Simulation summary

Calculations on the band of the Si-O stretch of OH bonded to Si (mixed with the bend of OH bonded to Si; motion of the slab's own bonds; 8 modes per cell) at the reacting site before the step O-H* + SiPh(OMe)3 → O-SiPh(OMe)2* + MeOH on hydroxylated α-cristobalite SiO₂(101) (single silanols, 4.9 OH/nm²) (1.6 nm² surface cell) with DFT-PBEsol (remark: such values missed their lab check in r2SCAN+rVV10) yield an ω_harm (intensity-weighted mean) of 910 cm^-1.